Simulation summary

Compound & System & Theory & Remark & Result \\
\hline
amorphous SiO$_2$ with a methylated surface, used as a model of SiOCH, having 2.8 Si-CH$_3$ and 1.4 OH per square nanometer & bis(hexafluoroacetylacetonato)copper adsorbed on a full inhibitor layer of (dimethylamino)trimethylsilane (bound by SiMe3(NMe2) + H* → SiC3H9* + C2H7N; 0.7 per nm²), slab cell with a surface area of 1.45 nm² & HSE06-D3(BJ)//r2SCAN+rVV10 & not checked against measurements; crowded by its periodic images; one patch of a glass that a learned potential made; the slab may have a lower form & molecular adsorption energy (negative if bound) -0.87 eV \\
TiN(100) (clean surface) & reaction CoCp2 → C10H9Co* + H* (by C-H scission, with the H going to the surface's N; CoCp2 = bis(cyclopentadienyl)cobalt), 1.16 nm² supercell, gas pressure 10 Pa & transition-state theory on r2SCAN+rVV10 & this method missed its lab check on sticking probabilities; the product can fall back, so it assumes a further step that takes 1 s; with estimated vibrations & log10(net TOF / s⁻¹) at 150 °C, without competing reactions -14.1; log10(net TOF / s⁻¹) at 250 °C, without competing reactions -14.0; log10(net TOF / s⁻¹) at 350 °C, without competing reactions -13.9; log10(net TOF / s⁻¹) at 450 °C, without competing reactions -13.8 \\
hydroxylated m-HfO$_2$($\bar{1}$11) (2.3 terminal OH/nm², 2.3 bridging OH/nm²) & MoCl5 adsorbed on a full inhibitor layer of (dimethylamino)trimethylsilane (bound by SiMe3(NMe2) + H* → SiC3H9* + C2H7N; 3.1 per nm²), slab cell with a surface area of 1.31 nm² & r2SCAN+rVV10 & not checked against measurements & molecular adsorption energy (negative if bound) -0.46 eV \\
Ru(0001), with a quarter layer of O in hcp hollows (2×2) & MoO2Cl2 adsorbed on a full inhibitor layer of (dimethylamino)trimethylsilane (bound by SiMe3(NMe2) → SiC3H9* + C2H6N*; 1.1 per nm²), less one molecule per cell,, 1.76 nm² cell & r2SCAN+rVV10 & not checked against measurements & molecular adsorption energy (negative if bound) -2.56 eV \\
bare TaN(100), cubic phase, distorted & reaction Ru(EtCp)(dmpd) → Ru(EtCp)* + dmpd* (Ru(EtCp)(dmpd) = (2,4-dimethylpentadienyl)(ethylcyclopentadienyl)ruthenium), slab cell with a surface area of 1.54 nm² & rev-vdW-DF2//r2SCAN+rVV10 & r2SCAN+rVV10 missed its lab check on barriers; a higher saddle may lie on the way; a structure isn't fully relaxed; an unconfirmed saddle; its electronic state is in doubt; the ideal slab's distortion is peculiar to this cell & TS energy relative to separated reactants -1.14 eV \\
bare W(110) surface & HfCl4 adsorbed on a full inhibitor layer of pinacolborane (bound by HBpin → BC6H12O2* + ½ H2; 2.7 per nm²), less one molecule per cell,, slab cell with a surface area of 1.48 nm² & transition-state theory on rev-vdW-DF2//r2SCAN+rVV10 & not checked against measurements; the inhibitors move aside, over an unknown barrier; with estimated vibrations & Arrhenius E$_a$ for molecular desorption at 250 °C 2.64 eV; log10 k$_{des}$ (k$_{des}$ in s⁻¹) for desorption of the intact molecule at 150 °C -13.1; log10 k$_{des}$ (k$_{des}$ in s⁻¹) for desorption of the intact molecule at 250 °C -7.1; log10 k$_{des}$ (k$_{des}$ in s⁻¹) for desorption of the intact molecule at 350 °C -3.0 \\
a-Al$_2$O$_3$ surface covered with fluorine at 7.2 atoms/nm² & HfCl4 adsorbed on a full inhibitor layer of (dimethylamino)trimethylsilane (bound by SiMe3(NMe2) → SiMe3(NMe2)*; 0.9 per nm²), slab cell with a surface area of 1.11 nm² & transition-state theory on rev-vdW-DF2//r2SCAN+rVV10 & not checked against measurements; one patch of a glass that a learned potential made; the slab has a lower form; with estimated vibrations & Arrhenius E$_a$ for molecular desorption at 250 °C 1.08 eV; log10 k$_{des}$ (k$_{des}$ in s⁻¹) for desorption of the intact molecule at 150 °C 4.8; log10 k$_{des}$ (k$_{des}$ in s⁻¹) for desorption of the intact molecule at 250 °C 7.2; log10 k$_{des}$ (k$_{des}$ in s⁻¹) for desorption of the intact molecule at 350 °C 8.9 \\
bare Cu(111) surface & reaction [C5H4N]* + Ru(PhEt)(Et-chd) → [C5H4N]Ru(PhEt)* + Et-chd (Ru(PhEt)(Et-chd) = (1-ethyl-1,4-cyclohexadiene)(ethylbenzene)ruthenium) at a full inhibitor layer of pyridine (bound by pyridine → C5H4N* + ½ H2; 4.7 per nm²), less one molecule per cell,, 1.48 nm² supercell, gas pressure 10 Pa & transition-state theory on r2SCAN+rVV10 & not checked against measurements; from a constrained structure, not a true saddle; with estimated vibrations & Arrhenius E$_a$ of the reaction from the adsorbed state at 250 °C 2.74 eV; log10 of the prefactor of the reaction from the adsorbed state in s⁻¹ at 250 °C 15.9; log10 of the surface reaction rate constant relative to the adsorbed state, k in s⁻¹, T = 250 °C -10.6; log10 of the reaction probability per surface collision at 250 °C -21.7 \\
bare Pt(111) & reaction Hf(NMe2)4 → Hf(NMe2)3* + NMe2* (Hf(NMe2)4 = tetrakis(dimethylamido)hafnium) at a full inhibitor layer of butylphosphonic acid (bound by BuPO3H2 → PC4H10O3* + ½ H2; 4.8 per nm²), less one molecule per cell,, 1.67 nm² cell & r2SCAN+rVV10 & not checked against measurements; a surface atom is drawn up, over an unknown barrier; from a constrained structure, not a true saddle; the reference layer relaxed to a lower form & TS energy relative to separated reactants 2.72 eV; activation energy from the adsorbed state 4.07 eV; increase in TS energy caused by the inhibitor, relative to the uninhibited surface, each at its best site 6.11 eV \\
amorphous Si3N4 with 4.3 NH2 and 4.3 NH per nm² & reaction N-H* + Y(MeCp)3 → N-Y(MeCp)2* + MeCpH (Y(MeCp)3 = tris(methylcyclopentadienyl)yttrium), 1.16 nm² cell & r2SCAN+rVV10 & not checked against measurements; its edge-sharing tetrahedra may be unusually reactive; one patch of a glass that a learned potential made; the reference surface relaxed to a lower form; the slab has a lower form & E(adsorbed products) − E(separated reactants) -0.77 eV; ΔE, separated reactants → separated products 0.09 eV; overall reaction energy, separated reactants to separated products (annealed surface) -0.02 eV; byproduct desorption energy, E$_{des}$ 0.86 eV \\
TiC(100) (clean surface) & reaction Ru(tmm)(CO)3 → C7H5O3Ru* + H* (by C-H scission; Ru(tmm)(CO)3 = tricarbonyl(trimethylenemethane)ruthenium), slab cell with a surface area of 1.21 nm² & r2SCAN+rVV10 & not checked against measurements & energy of the adsorbed products relative to the separated reactants, with surface annealing -0.41 eV \\
H-capped silicon (100)-(2×1) surface, one H on each atom of the dimers & reaction Si-H* + MoO2(acac)2 → Si-MoO2(acac)* + Hacac (MoO2(acac)2 = bis(acetylacetonato)dioxomolybdenum), slab cell with a surface area of 2.36 nm² & r2SCAN+rVV10 & this method missed its lab check on barriers & activation energy from the adsorbed state 2.12 eV; TS energy relative to separated reactants 1.34 eV \\